Simulation summary

hydroxylated α-quartz SiO2(0001) (9.7 geminal silanols/nm²) after adsorption of 0.7 HCl/nm², cell area 1.44 nm²; r2SCAN+rVV10; E_VBM − E_vac of the slab: -8.43 eV; CBM of the slab vs. vacuum: -2.04 eV